Calculated properties

Hf₃Zr₂O₁₀ [I4/mmm, no. 139] by PBEsol → energy of formation -3.58 eV per atom